DFT results

FE Hf$_{0.5}$Zr$_{0.5}$O$_2$(111) (Pca2_1) between (111)-oriented rhodium plates with no voltage across them, 6 cation planes thick, ordered alloy, fcc Rh strained to fit the film, abrupt single-domain model, polarization counted from cubic fluorite, with 1/2 O added and 1/2 H added for each outermost cation at its top interface, at the bottom electrode by PBEsol on r2SCAN+rVV10 geometries (remark: the same calculation in r2SCAN+rVV10 missed its lab check; includes any change in the interface's bonding) => electron barrier change ΔΦ$_n$ upon polarization switching (away from the electrode minus toward it) -0.07 eV